Computed values

rhombohedral Bi<sub>2</sub>CuK<sub>4</sub>Cs (R-3m, #166) | PET-OMat-S (machine-learned potential) | incompressibility: 12 GPa
tetragonal Ru<sub>2</sub>MnTa<sub>3</sub> (P4/mmm, #123) | MACE-MPA-0 (machine-learned potential) | incompressibility: 211 GPa
monoclinic MgNaRbO<sub>2</sub> (C2/c, #15) | SevenNet-l3i5 (machine-learned potential) | incompressibility: 48 GPa
monoclinic Ni<sub>6</sub>FeHf<sub>2</sub> (C2/m, #12) | MACE-MPA-0 (machine-learned potential) | incompressibility: 176 GPa